Formula  System  Functional  Remark  Result
α-cristobalite SiO2(101) surface with 4.9 single silanol groups per nm²  band of the Si-O stretch of OH bonded to Si (mixed with the bend of OH bonded to Si; motion of the slab's own bonds; 8 modes per cell) at the reacting site after the step O-MoOCl3* + H2O → O-MoOCl2(OH)* + HCl (earlier: MoOCl4 binds at O-H and loses Cl as HCl), 1.6 nm² cell  r2SCAN+rVV10  not checked against measurements; the product may have lower forms  IR intensity per cell with the field normal to the surface 290 km/mol
β-Si3N4(0001) (NH2: 6.0 nm⁻², NH: 6.0 nm⁻²)  band of the wag of NH2 bonded to Hf and Si (mixed with the Si-N stretch of NH bonded to Hf and Si; the higher in wavenumber of 2 such; 2 modes per cell) at the reacting site after the step N-H* + N-HfCl3* → (N)2HfCl2* + HCl (earlier: HfCl4 binds at N-H and loses Cl as HCl), 1.5 nm² cell  DFT-PBEsol  not checked against measurements; another conformer than in r2SCAN+rVV10; the product may have lower forms  IR intensity per cell with the field normal to the surface 58 km/mol
hydroxylated monoclinic HfO2(-111) slab carrying 2.3 bridging and 2.3 terminal OH groups per square nanometer  band of the Hf-O stretch of OH bonded to Hf (one mode per cell) at the reacting site before the step O-H* + Si2Cl6 → O-Si(SiCl3)Cl2* + HCl (SiCl3 = trichlorosilyl), 1.3 nm² cell  r2SCAN+rVV10  not checked against measurements; less sure, as it couples to atoms that were held  IR intensity per cell with the field normal to the surface 26 km/mol
H/Si(110) (H-capped everywhere but the reacting site)  band of the umbrella of SiH3 bonded to Si (one mode per cell) at the reacting site after the step Si2H6(g) → Si2H5* + H* (at two bonded surface atoms (bare Si and bare Ge)), 1.3 nm² cell  DFT-PBEsol  not checked against measurements; the product may have lower forms  IR intensity per cell with the field normal to the surface 27 km/mol
a-InGaZnO4 surface at a coverage of 6.9 OH/nm²  band of the O-H stretch of hydrogen-bonded OH bonded to Ga (one mode per cell) at the reacting site before the step O-HfCl3* + H2O → O-HfCl2(OH)* + HCl (earlier: HfCl4 binds at O-H and loses Cl as HCl), 1.2 nm² cell  DFT-PBEsol  not checked against measurements; one small patch, and a learned potential made the glass; other bonds also changed, which the equation doesn't show; rough, from few k-points  infrared intensity per cell, sum of the two in-plane polarizations 640 km/mol